DFT results

| formula | space group | system | theory | remark | result |
|---|---|---|---|---|---|
| NiCN$_2$ | #63 | $\mathrm{As_{N}}$, substitution level 1/16 | HSE06 | - | theoretical gap between filled and empty levels 1.757 eV; net spin moment of the cell 0.000 μB; largest spin moment on one atom 1.633 μB |
| Mg4Ag3Sn | R-3m | neutral Mg-on-Sn antisite, 32-atom cell | optB88-vdW | - | density of states within about 0.4 eV of the Fermi level 0.292 states/eV per atom |
| AgMnSe$_2$(11$\bar{2}$0) surface | #160 | film 3.7 angstroms in thickness | r²SCAN | not the ground state | density of states within about 0.2 eV of the Fermi level 0.398 states/eV per atom; spin polarisation near the Fermi level 100 %; largest spin moment on one atom 3.957 μB |
| HfRe3S4Te4 | R3m | - | PBEsol | - | density of states within about 0.4 eV of the Fermi level 0.459 states/eV per atom |
| La2CoAlO6 | R-3 | - | r²SCAN+rVV10 | - | volume 10.8 Å³ per atom |
| Sb2SeTe2 | P-1 | Br substituting for Se (6-fold site), 1 in 6 | LDA | - | substitution energy -0.34 eV |
| CaLaYAg(110) surface | #99 | film 10.2 angstroms in thickness | PBEsol | - | density of states within about 0.2 eV of the Fermi level 1.224 states/eV per atom |
| Zr2Sn3Se10 | C2/m | - | rVV10 | without LO-TO splitting | highest zone-center phonon 233 cm⁻¹ |
| RuNi | #156 | - | PBEsol | - | density of states within about 0.4 eV of the Fermi level 1.368 states/eV per atom |
| Ag$_6$Cu(11$\bar{2}$0) surface | #148 | film 3.7 angstroms in thickness | LDA | - | density of states within about 0.2 eV of the Fermi level 0.291 states/eV per atom |
| CrFeIr$_6$ | #51 | - | PBEsol | not the ground state | magnetic moment 0.47 μB per atom |
| alpha-Gd$_2$NCl$_3$ | - | $\mathrm{v_{Cl}}$[0] (8-fold site), 24-atom supercell | HSE06 | doubtful: the run may have ended in a false, metastable or unconverged electronic or spin state | theoretical widest gap near the Fermi level 2.532 eV; theoretical gap between filled and empty levels 0.000 eV; net spin moment of the cell 56.5 μB |
| SnSb$_2$Te$_4$ | #166 | $\mathrm{Cr_{Sb}}$, substitution level 1/8 | rVV10 | - | net spin moment of the cell 3 μB; largest spin moment on one atom 3.124 μB |
| Cs$_2$PdTe$_2$(100) surface | #71 | film 8.1 angstroms in thickness | HISS | - | theoretical band gap 0.74 eV |
| H$_4$MnO$_2$Cl$_2$ | #12 | $\mathrm{Cu_{i}}$[0], 36 atoms per supercell, pure elements as reference | PBEsol | not the ground state | formation energy 2.80 eV |
| Pd$_2$PtNiS$_8$ | #12 | - | HSE06+D3 | - | energy of mixing from Pt3NiS8 and Pd3NiS8 in the R-3m structure 0.504 meV/atom |
| Mn$_2$FeGa | - | (110) thin film, about 8 Å thick, with tin in place of the outermost gallium | PBEsol+DMFT | - | largest lasting moment of a d shell in the paramagnet 2.903 μB; largest instantaneous moment of a d shell 3.216 μB |
| GeRhTe3 | R-3 | sheet, 1 layer | HSE06+D3 | - | electron affinity 4.12 eV |
| Sr$_2$NiGe$_2$(010) surface | #12 | film 4.3 angstroms in thickness | r²SCAN | - | work function 2.54 eV |
| Na$_4$InRh$_3$Se$_8$ | #166 | - | PBEsol | - | bulk modulus 53 GPa |
| In$_2$AlAs$_3$ | #20 | - | PET-OMAD-S (machine-learned potential) | - | formation energy -0.27 eV per atom |
| AgTl$_3$Te$_2$(100) surface | #14 | film 9.9 angstroms in thickness | PBEsol | - | surface energy 0.27 J/m² |
| Sc5TiAs6 | C2/m | - | PBEsol | - | volume 19.2 Å³ per atom |
| TaW$_2$Mo$_8$(100) surface | #12 | film 11.2 angstroms in thickness | PBEsol | - | surface energy 3.83 J/m² |
| Ta$_2$GeO$_6$ | #9 | $\mathrm{In_{Ge}}$, substitution level 1/4 | r²SCAN | doubtful | largest spin moment on one atom 0.224 μB |
| In$_2$SSe$_2$ | - | $\mathrm{As_{Se}}$ (site 1 of 2) in a sheet, substitution level 1/8 | HISS | doubtful | ionization energy 6.43 eV |
| Y$_2$TeS | #194 | - | PBEsol | - | lowest optical phonon at the zone centre (negative if imaginary) 78.23 cm⁻¹ |
| Na$_2$H$_6$PtO$_6$ | #147 | $\mathrm{Sr_{Na}}$, 16.7% Sr-doped | rVV10 | - | net spin moment of the cell 1 μB; largest spin moment on one atom 0.183 μB |
| Cs$_3$Rb$_2$CuBi$_2$ | #166 | - | PET-OMat-S (machine-learned potential) | - | shear modulus (Hill average) 4.68 GPa; Young's modulus (Hill average) 12.31 GPa; elastic constant C11 20.94 GPa; elastic constant C12 9.02 GPa; elastic constant C13 3.42 GPa; elastic constant C33 26.78 GPa |
| Fe$_2$Al | #164 | - | LDA | without LO-TO splitting | highest zone-center phonon 353 cm⁻¹ |
| CdSb$_6$S$_8$I$_4$ | #2 | $\mathrm{Cd_{I}}$[0] (3-fold site), 38-atom supercell | r²SCAN | - | mean outward shift of the defect site's first shell of neighbours -0.179 Å; largest shift of a host atom 0.533 Å |
| tetragonal LaVO$_4$ | - | $\mathrm{Fe_{V}}$, substitution level 1/6 | r²SCAN | - | net spin moment of the cell 3 μB; largest spin moment on one atom 2.174 μB |